Calculated properties

low-cristobalite SiO$_2$(101) (single-silanol coverage: 4.9 nm⁻²), band of the O-H stretch of OH bonded to Hf (the lower in wavenumber of 2 such; one mode per cell) at the reacting site after the step Hf-O-H* + SiCl4 → Hf-O-SiCl3* + HCl (earlier: HfCl4 binds at O-H and loses Cl as HCl, then H2O replaces the grafted group's Cl with OH, releasing HCl (three times)), cell area 1.6 nm² by GGA-PBEsol (remark: the product may have lower forms) → bond length averaged over the stretching bonds 0.972 Å